First-principles data

* Li₂BiSbTe₄ (space group P2/m): SevenNet-0 (machine-learned potential) (remark: without LO-TO splitting) highest Γ-point phonon frequency 223 cm⁻¹
* YScAg2Ge2 (space group P3m1): PBEsol (remark: without LO-TO splitting) highest Γ-point phonon frequency 230 cm⁻¹
* β-MgAgSb (space group P4/nmm): HSE06 (remark: without LO-TO splitting) highest Γ-point phonon frequency 211 cm⁻¹
* La₃Tl₃S₃TeSe₂ (space group Cm): r2SCAN (remark: without LO-TO splitting) highest Γ-point phonon frequency 223 cm⁻¹
* MoCuFeAl (space group P4mm): SevenNet-0 (machine-learned potential) (remark: doubtful: it relaxed to a cell whose proportions differ from the given one's by over 8%; without LO-TO splitting) highest Γ-point phonon frequency 397 cm⁻¹
* Pd3Rh (space group Pm-3m): vdW-DF2 (remark: without LO-TO splitting) highest Γ-point phonon frequency 188 cm⁻¹
* Zr₃Ge₃N₈ (space group R-3m): PET-MAD-S 1.6 (machine-learned potential) (remark: without LO-TO splitting) highest Γ-point phonon frequency 868 cm⁻¹
* CsSrBiBr₆ (space group P312), (11-20) plane strained biaxially by +0.8%: r2SCAN (remark: without LO-TO splitting) highest Γ-point phonon frequency 159 cm⁻¹
* Au3TaS3Te (space group R3m): BEEF-vdW (remark: without LO-TO splitting) highest Γ-point phonon frequency 371 cm⁻¹
* Hf3CN2 (space group Immm), on the lattice of Hf3BN2: PET-OMAD-S (machine-learned potential) (remark: without LO-TO splitting) highest Γ-point phonon frequency 596 cm⁻¹
* Al₄AsSb₃ (space group P3m1): LDA (remark: without LO-TO splitting) highest Γ-point phonon frequency 360 cm⁻¹
* NbB₄ (space group Immm), constrained to the CrB₄ lattice: PBEsol (remark: without LO-TO splitting) highest Γ-point phonon frequency 1122 cm⁻¹
* V4Rh (space group C2/m): r2SCAN (remark: without LO-TO splitting) highest Γ-point phonon frequency 306 cm⁻¹
* WTaSi₂C₄ (space group P3m1): SevenNet-0 (machine-learned potential) (remark: without LO-TO splitting) highest Γ-point phonon frequency 759 cm⁻¹
* fluorite-type purple gold, (111) plane strained biaxially by -1%: r2SCAN (remark: without LO-TO splitting) highest Γ-point phonon frequency 270 cm⁻¹
* MoSi (space group P2₁3): MACE-MPA-0 (machine-learned potential) (remark: without LO-TO splitting) highest Γ-point phonon frequency 395 cm⁻¹
* SrCa₂As₂ (space group P-3m1): PBEsol (remark: without LO-TO splitting) highest Γ-point phonon frequency 216 cm⁻¹
* Y₂AgCu (space group P4/mmm): PBEsol (remark: without LO-TO splitting) highest Γ-point phonon frequency 163 cm⁻¹
* VWAgPt (space group Pmmm): r2SCAN (remark: without LO-TO splitting) highest Γ-point phonon frequency 228 cm⁻¹
* La₂AgCuSi₂ (space group P-6m2): HSE06 (remark: without LO-TO splitting) highest Γ-point phonon frequency 290 cm⁻¹
* MoAs2 (space group C2/m), started as C2: PET-OMAD-S (machine-learned potential) (remark: without LO-TO splitting) highest Γ-point phonon frequency 295 cm⁻¹
* SrBaNI (space group P6₃mc): PET-OMAD-S (machine-learned potential) (remark: without LO-TO splitting) highest Γ-point phonon frequency 396 cm⁻¹
* cesium lead tribromide (CsPbBr₃) (space group R-3c), (0001) plane strained biaxially by -1.5%: LDA (remark: without LO-TO splitting) highest Γ-point phonon frequency 173 cm⁻¹
* ZnHgTe₂ (space group P-4m2): PBEsol (remark: without LO-TO splitting) highest Γ-point phonon frequency 172 cm⁻¹